Simulation summary

r2SCAN+rVV10//rev-vdW-DF2 predicts that H2O on Cu(111) (remark: the same calculation in rev-vdW-DF2 missed its lab check) has an adsorption energy ΔE_ads (exothermic negative) of -0.44 eV.
HSE06 ΔSCF on r2SCAN+rVV10 geometries gives a surface O atom (bonded to 2 H and Hf; donating an H bond to O; 0.4 Å above the adsorbate-free surface's top heavy atom) beside reacted acetic acid (split into C2H3O2 (on Hf) and H (on O)) on HfO2(-111) (monoclinic, hydroxylated, 2.3 terminal OH nm⁻² + 2.3 bridging OH nm⁻²) (coverage 0.76 per nm²) (remark: its lab check passed, but had no case like this; other products may be lower) an O 1s binding energy (referenced to the vacuum level of the adsorbate-free surface, calibrated to one measured line) of 538.49 eV and an E_B(O 1s) − E_B(substrate O 1s) of 3.29 eV.